Simulation summary

r²SCAN+U gives monoclinic CaLaTiWO₆ (space group Pc) an incompressibility of 186 GPa.
Boltzmann equation in PET-MAD, on a structure that the potential relaxed and DFT didn't gives GeIr2S3 (space group P21) (temperature: 300, grain: 20) a coherence fraction κC/κL at 300 K (MLIP, BTE) of 1.09 %, a four-phonon scattering rate normalized to the total rate for heat-carrying phonons at 300 K (BTE with MLP force constants) of 4.4 %, a phonon mean free path at 50% cumulative lattice thermal conductivity at 300 K (BTE, machine-learning potential) of 101.7 nm, a BTE-calculated a-axis lattice thermal conductivity κL at T = 300 K using a machine learning potential (MLP) of 10.51 W/(m K), a κL along b at 300 K (BTE, MLIP) of 10.47 W/(m K) and a MLIP-based BTE lattice thermal conductivity along c at 300 K of 10.39 W/(m K).
r2SCAN predicts that Be6GeSi4O12 (space group I-43m) has a net magnetic moment μ of 0.00 μ_B/atom.
a thermal average over PBEsol's bands (fitted to HSE06's) predicts that BN (space group P-6m2) (carriers: holes) has a conductivity effective mass of holes from the HSE06 band structure of 1.609 mₑ.
linear response in r²SCAN predicts that hexagonal LuW₂C₃ (space group P6₃/mmc) has an electron-phonon coupling strength of 0.62.
r2SCAN predicts that a tetragonal AgGaGeSiP₄(103) slab (space group I-4) has a surface energy σ of 0.76 J/m².
r2SCAN predicts that orthorhombic YOsBeB (space group Pna2₁) (temperature: 300) has a c-axis lattice thermal conductivity at 300 K from the Boltzmann transport equation with r2SCAN of 16.94 W/(m K).
r²SCAN+rVV10 predicts that orthorhombic HfSn₂S₄ (space group Pnma) has a ρ of 5.45 g/cm^3, a decomposition energy (negative if stable) of 28 meV atom⁻¹ and an energy of cohesion of 4.76 eV/atom.
r2SCAN predicts that hexagonal Ti₃MoN₄ (space group P6₃/mmc) has a ρ of 6.35 g/cm^3, a decomposition energy (negative if stable) of 69 meV atom⁻¹, an energy of cohesion of 6.37 eV/atom and an electronic density of states at the Fermi level N(EF) of 0.54 per eV per atom.
r²SCAN+DMFT at 600 K with no U on the anions, paramagnetic, from the conductivity under 0.5 eV gives monoclinic ZrTi₅N₆ (space group C2/m) a DMFT plasma energy from the partial conductivity sum rule with a cutoff of 0.5 eV of 7.06 eV.
r²SCAN+U gives rhombohedral lead iron tantalate (space group R3) a modulus of rigidity (G) of 40 GPa and an E of 107 GPa.
r2SCAN gives trigonal KLaSn₂Te₂O₁₂ (space group P312) a ΔHf of -1.88 eV/atom.